Computed values

| Compound | Space group | Functional | Magnetic moment per atom [μB/atom] |
|---|---|---|---|
| RbNiFeF6 | P312 | r2SCAN+U | 0.33 |
| rhombohedral HfCr3Cu2Se8 | R-3m, rhombohedral | r²SCAN | 0.60 |
| MnPt3Ga2 | C2/m | r²SCAN | 0.00 |
| monoclinic NiCaNa2F6 | P2_1/c, monoclinic | r2SCAN+U | 0.20 |
| tetragonal Ga3Co4Ge | P4/mmm, tetragonal | r²SCAN | 0.20 |
| Fe7Ge4 | P-6m2 | r²SCAN | 1.48 |
| tetragonal Rh3Mg4 | I4/mmm, tetragonal | r²SCAN | 0.00 |
| cubic AlRhNiZr | F-43m, cubic | r²SCAN | 0.00 |
| cubic AlPtFeMn | F-43m, cubic | r²SCAN | 1.00 |
| orthorhombic CdPbAgO4 | Imma, orthorhombic | r²SCAN | 0.00 |
| CoCu | P-3m1 | r²SCAN | 0.00 |
| monoclinic RhEu2H7 | C2/c, monoclinic | r²SCAN | 1.40 |
| orthorhombic Ti4CBi2 | Pbam, orthorhombic | r²SCAN | 0.11 |
| tetragonal ZnRh5Mn2B2 | P4/mbm, tetragonal | r²SCAN | 0.00 |
| tetragonal RhSc3O | I4/mcm, tetragonal | r²SCAN | 0.20 |
| orthorhombic FeCrHf | Imma, orthorhombic | r²SCAN | 0.59 |
| Cu2Fe3P6TeO24 | P1 | r2SCAN+U | 0.11 |
| tetragonal Ni3CoY2Si4 | P-4m2, tetragonal | r²SCAN | 0.00 |
| RbAuNpTe3 | Cmcm | r2SCAN+rVV10 | 0.00 |
| ZrPt5Zn4 | P4/mmm | r²SCAN | 0.04 |
| monoclinic YFr3F7 | Cm, monoclinic | r²SCAN | 0.09 |
| monoclinic ScFeTlCl6 | C2, monoclinic | r2SCAN+U+rVV10 | 0.00 |
| rhombohedral CsCrN6H18Cl4O8 | R-3, rhombohedral | r2SCAN+U+rVV10 | 0.08 |
| TlCdFeCl5 | C2/c | r2SCAN+U+rVV10 | 0.00 |
| monoclinic USr2K3S6 | C2/m, monoclinic | r2SCAN+rVV10 | 0.08 |
| orthorhombic CaFe2P2O9H | Pbam, orthorhombic | r2SCAN+U | 0.00 |
| monoclinic Fe2CuCsBr8 | C2/m, monoclinic | r2SCAN+U+rVV10 | 0.00 |
| tetragonal Fe2Cu2Ba3O5Se2 | I4/mmm, tetragonal | r²SCAN | 0.00 |
| tetragonal Au2FeSc3 | P4/mmm, tetragonal | r²SCAN | 0.00 |
| triclinic Ag2Mn3P4O14 | P-1, triclinic | r2SCAN+U | 0.00 |
| La2MgMoO6 | P-1 | r2SCAN+U | 0.00 |
| Ce3Ru4Al12 | P63/mmc | r²SCAN | 0.00 |